Calculated properties

Formula  Symmetry  Case  Theory  Result  experiment
LiInGeO₄  P4₁22, #91  -  evGW0 from r2SCAN  least direct gap by evGW0 5.09 eV  -
LuBi3(AsO4)4  P-4m2  -  DD-r2SCANH with spin-orbit coupling  calculated band gap 5.0 eV  -
CdI2-type magnesium iodide  -  -  DD-RSH-CAM with spin-orbit coupling  calculated excess of the least direct gap over the band gap by DD-RSH-CAM 0.34 eV  -
KNi₂As₂  C2/m, #12  -  r²SCAN  energy of formation -0.5 eV/atom  -
D022-TiGa3  I4/mmm  -  r²SCAN  calculated band gap 0.0 eV  band gap = 0 eV (tetragonal, a metal, no gap)
Ca₂Mg₃ZnN₄  P3̄m1, #164  -  HSE  calculated band gap 2.9 eV  -
alpha-tungsten disilicide  -  -  r²SCAN  density 9.91 g/cm³; cohesive energy 6.08 eV/atom; states at Fermi level 0.064 per eV per atom  density = 9.857 g/cm³ (tetragonal)
SrPd2As2  I4/mmm  (103) surface  r²SCAN  surface energy 0.6 J/m2  -